Computed values

tetragonal CaWO4 (calcium tungsten oxide) (space group I4_1/a), (101) slab, 9.5 Å film by PET-OMAD-S (machine-learned potential) -> surface energy 0.61 J/m2
trigonal TaTi2SiC4 (space group P3m1) by MACE-MPA-0 (machine-learned potential) -> lowest optical phonon at the zone centre (negative if imaginary) 74.42 cm⁻¹
tetragonal LaCr2Si2C (space group P4/mmm), neutral silicon antisite on the chromium site, 24-atom cell by PBEsol+DMFT -> largest lasting moment of a d shell in the paramagnet 0.946 μB, largest instantaneous moment of a d shell 2.088 μB
Nb6Mn7 (space group R-3m), (10-11) surface, 8.2 Å film by PBEsol -> work function 4.13 eV